Computed values

At the DFT-PBE level, TiFe3O6 (R3, No. 146) shows a calculated E_gap of 0.00 eV. At the DFT-PBE level, AgSbBr4 (P2/m, No. 10) (at 1 GPa) shows a calculated E_gap of 1.19 eV. According to GLLB-SC, hexagonal BN (-1% uniaxial strain along [1-100]) has a calculated E_gap of 6.38 eV. Experiment gives unstrained BN (hexagonal, P63/mmc) a band gap of 5.95 eV (single crystal, direct, estimated from experiment). According to DFT-r2SCAN, ω-Zr has a calculated E_gap of 0.00 eV. When it is measured, the band gap is 0 eV (ω, a metal, no gap). According to MS2, YAlN2 (R3m, No. 160) has a calculated E_gap of 1.93 eV. According to PBEsol0, Li2TiWO6 (R3, No. 146) (on the lattice of Li2HfWO6) has a calculated E_gap of 5.01 eV. At the TPSS level, InAlSb2 (P-4m2, No. 115) (-2.25% biaxial strain in the (001) plane, other dimensions held) shows a calculated E_gap of 0.76 eV. At the HSE06@PBE level, InGaS2 (R3m, No. 160) shows a calculated E_gap of 1.65 eV.